intermetallic Y₄Ga₃Au (space group Cm) by HSE06 hybrid DFT → density of states within about 0.4 eV of the Fermi level 0.634 states/eV per atom
intermetallic ScPd₁₄Zn (space group P4/mmm), neutral palladium monovacancy (site 3 of 5), 32-atom supercell by r2SCAN+SOC → density of states within about 0.4 eV of the Fermi level 1.044 states/eV per atom
BaPtGe3 (space group I4mm), Fe substituting for Pt, 1 in 5 by HSE06 hybrid DFT → density of states within about 0.4 eV of the Fermi level 0.294 states/eV per atom
W₂TiMoTe₈ (tungsten titanium molybdenum telluride) (space group P3m1) by BEEF-vdW → density of states within about 0.4 eV of the Fermi level 0.288 states/eV per atom
Ti₂TaMoSi₄ (titanium tantalum molybdenum silicide) (space group Pmm2), neutral molybdenum monovacancy, 32-atom supercell by WC → density of states within about 0.4 eV of the Fermi level 0.593 states/eV per atom
intermetallic Ru₃CuAl₄ (space group P4/mmm), neutral ruthenium monovacancy (site 3 of 3), 32-atom supercell by GGA-PBEsol → density of states within about 0.4 eV of the Fermi level 0.391 states/eV per atom
SrCu₂O₃ (strontium copper oxide) (space group Cmmm) by DFT-LDA → density of states within about 0.4 eV of the Fermi level 0.305 states/eV per atom
Fr₂AgTlI₆ (francium silver thallium iodide) (space group Fm-3m), magnesium substituting for thallium, on 1 of 4 sublattice sites by GGA-PBEsol (remark: doubtful) → density of states within about 0.4 eV of the Fermi level 0.552 states/eV per atom